Be-doped 4H-SiC (P6₃mc, 3.0×10²¹ cm⁻³, 6.25% of C sites substituted), periodic array of neutral dopants, site beside 4 Si (quasi-cubic), at the undoped r2SCAN lattice, site symmetry 3m, no spin-orbit coupling / r²SCAN (remark: not checked against measurements; another form is close in energy, and other methods may prefer it) / local magnetization on Be 0.06 Bohr magnetons / spin magnetic moment on the atoms coordinating Be 0.06 Bohr magnetons